When Na4Zr2Si3O12 [R-3c] is calculated with G0W0 from r2SCAN, before the exciton, the theoretical G₀W₀ quasiparticle gap (excitonic effects neglected) is 7.29 eV.
We ran G0W0 from r2SCAN, before the exciton on AlGe2O5(OH) [Pnma] and found that its theoretical G₀W₀ quasiparticle gap (excitonic effects neglected) is 5.42 eV.
We ran G0W0 from r2SCAN, before the exciton on α-sodium hydroxide [Cmcm] and found that its theoretical G₀W₀ quasiparticle gap (excitonic effects neglected) is 6.78 eV.
When Ba2CaWO6 [I4/m] is calculated with G0W0 from r2SCAN, before the exciton, the theoretical G₀W₀ quasiparticle gap (excitonic effects neglected) is 4.75 eV.
When Li2(ClO2)(ClO4) [Pmn21] is calculated with G0W0 from r2SCAN, before the exciton, the theoretical G₀W₀ quasiparticle gap (excitonic effects neglected) is 7.51 eV.
When (NH4)2(Br2)Br2 [I4/mmm] is calculated with G0W0 from r2SCAN, before the exciton, the theoretical G₀W₀ quasiparticle gap (excitonic effects neglected) is 3.60 eV.
When potassium amide [P21/m] is calculated with G0W0 from r2SCAN, before the exciton, the theoretical G₀W₀ quasiparticle gap (excitonic effects neglected) is 5.04 eV.
We ran G0W0 from r2SCAN, before the exciton on CsPH2 [P21] and found that its theoretical G₀W₀ quasiparticle gap (excitonic effects neglected) is 4.07 eV.
We ran G0W0 from r2SCAN, before the exciton on K2ZrWN4 [I-4] and found that its theoretical G₀W₀ quasiparticle gap (excitonic effects neglected) is 3.69 eV.
We ran G0W0 from r2SCAN, before the exciton on Ba(N3)Cl [P21/m] and found that its theoretical G₀W₀ quasiparticle gap (excitonic effects neglected) is 7.02 eV.
We ran G0W0 from r2SCAN, before the exciton on K3Ho(PO4)2 [P21/m] (remark: 4f levels left out) and found that its theoretical G₀W₀ quasiparticle gap (excitonic effects neglected) is 8.56 eV.
When lithium triborate [Pna21] is calculated with G0W0 from r2SCAN, before the exciton, the theoretical G₀W₀ quasiparticle gap (excitonic effects neglected) is 11.40 eV.
We ran G0W0 from r2SCAN, before the exciton on InAlCl4 [P21/c] and found that its theoretical G₀W₀ quasiparticle gap (excitonic effects neglected) is 6.48 eV.
We ran G0W0 from r2SCAN, before the exciton on Na2CaH4 [Cmmm] and found that its theoretical G₀W₀ quasiparticle gap (excitonic effects neglected) is 3.80 eV.
We ran G0W0 from r2SCAN, before the exciton on KNaLiP [F-43m] and found that its theoretical G₀W₀ quasiparticle gap (excitonic effects neglected) is 2.94 eV.
We ran G0W0 from r2SCAN, before the exciton on Ba2ZrSnO6 [Fm-3m] and found that its theoretical G₀W₀ quasiparticle gap (excitonic effects neglected) is 6.37 eV.